4H-SiC [P63mc], B on Si's site next to Cl on C's site, 4H polytype, charge +2, on the Si site with 4 C at 1.88 to 1.89 Å and the C site with 4 Si at 1.88 to 1.90 Å by DFT-r2SCAN => mean Bader charge per atom for 3 C atoms lying 2.1 Å from the defect center -2.60 e, mean Bader charge per atom for 3 Si atoms lying 2.9 Å from the defect center 2.72 e, mean Bader charge per atom for 5 Si atoms lying 3.1 Å from the defect center 2.71 e, mean Bader charge per atom for 4 C atoms lying 3.3 Å from the defect center -2.72 e, mean Bader charge per atom for 3 Si atoms lying 3.7 Å from the defect center 2.73 e, Bader charge of one C atom 4.2 Å from the defect center -2.73 e
Ru(0001)-(2×2) with 0.25 ML of O in hcp sites, C atom (bonded to 2 F, and to 2 Ru of the surface) of intact adsorbed CF2, at a coverage of 0.99/nm² by r2SCAN on r2SCAN+rVV10 geometries (remark: at best metastable, as a reacted form is lower) => net Bader charge of the carbon atom in the ground state 0.88 e, C Bader charge (core-hole state, incl. hole charge) 0.25 e, screening electrons gained by the adsorbate with the core hole (Bader count, which overstates charge transfer) 1.06